First-principles data

r²SCAN gives K2NiF4-type La2CoO4 a magnetic moment of 0.00 μB/atom.